DFT results

Q: What does HSE06 hybrid DFT give for Ca3Mg2Au2P4 in P-3m1?
A: The magnetic moment is 0.00 μB per atom.

Q: What does HSE06 hybrid DFT give for rhodochrosite (MnCO3) in R-3c?
A: The magnetic moment is 0.00 μB per atom.

Q: What does r2SCAN meta-GGA give for NdPt4Hg in F-43m (remark: 4f moments left out)?
A: The magnetic moment is 0.00 μB per atom.

Task: estimate the r2SCAN+rVV10 result for LiVMoO6 in Cm.
Answer: magnetic moment 0.00 μB per atom